crystal	symmetry	method	remark	computed band gap [eV]	observed
CuNi2Se4	Fd-3m	hybrid DFT (HSE06)	-	0.00	-
La2ScIn	I4/mmm	DFT (r2SCAN)	-	0.00	-
Ti2Au6Zn	C2/m	DFT (r2SCAN)	-	0.00	-
La3Ga	P2_1/m	DFT (r2SCAN)	-	0.00	La3Ga (Cu3Au type, Pm-3m): band gap = 0 eV (a metal, no gap)
Zr11Co4In9	Cmmm	DFT (r2SCAN)	-	0.00	-
Ca5AgCl12	C2/m	hybrid DFT (HSE06)	-	1.57	-
Ba3YTe4	P2/c	hybrid DFT (HSE06)	-	0.00	-
Ag2SiTe3	Cmc2_1	hybrid DFT (HSE06)	-	1.30	-
AsN	Cm	r2SCAN+rVV10	-	1.90	-
C7H5AgN2	P2_1/c	hybrid DFT (HSE06)	-	4.00	-
Ba2Bi2Si4O13	C2/c	hybrid DFT (HSE06)	-	5.23	-
Sr3PrRhO6	R-3c	hybrid DFT (HSE06)	4f levels left out	3.80	-